Calculated properties

crystal, space group, case, functional, ionization potential [eV]
rubidium hexafluorohafnate(IV), "P-3m1, #164", "(11-20) slab, thickness t = 12.2 Å", r²SCAN, 8.52